Simulation summary

According to r²SCAN, monoclinic Ac$_2$ThSc$_3$Bi$_4$Sb$_2$ in C2/m, monoclinic has a magnetic moment of 0.00 μB per atom.
According to r²SCAN, tetragonal ordered TlIn$_{1.5}$Ga$_{1.5}$Te$_7$ in I$\bar{4}$, tetragonal has a magnetic moment of 0.00 μB per atom.
At the r²SCAN level, TaVRe2 in Fm-3m shows a magnetic moment of 0.00 μB per atom.
At the HSE06+D3 level, Ca2Si in P63/mmc shows a magnetic moment of 0.00 μB per atom.
According to HSE06+D3, BSe in R3m has a magnetic moment of 0.00 μB per atom.
At the r²SCAN level, rhombohedral V$_2$IrC in R$\bar{3}$m, rhombohedral shows a magnetic moment of 0.00 μB per atom.
According to r²SCAN, 4H hexagonal metallic silver has a magnetic moment of 0.00 μB per atom.
According to HSE, tetragonal NiGe$_5$As$_4$ in I$\bar{4}$, tetragonal has a magnetic moment of 0.00 μB per atom.
According to HSE, monoclinic lanthanum gallium garnet in C2, monoclinic has a magnetic moment of 0.00 μB per atom.
According to r²SCAN, cubic Ta$_7$Fe$_9$Sb$_8$ in F$\bar{4}$3m, cubic has a magnetic moment of 0.12 μB per atom.
At the r2SCAN+rVV10 level, Na2Cu2SeS in Pmmn shows a magnetic moment of 0.00 μB per atom.
At the r2SCAN+U+rVV10 level, monoclinic vanadium(III) oxyfluoride in P2$_1$/m, monoclinic shows a magnetic moment of 0.67 μB per atom.
According to HSE, NaLuO2 in R-3m has a magnetic moment of 0.00 μB per atom.
According to r2SCAN+rVV10, cubic ScGa in Pm$\bar{3}$m, cubic has a magnetic moment of 0.00 μB per atom.
According to HSE, Cd2SnGeO6 in R3 has a magnetic moment of 0.00 μB per atom.
According to r²SCAN, ZnSi2PN5 in Cmc21 has a magnetic moment of 0.00 μB per atom.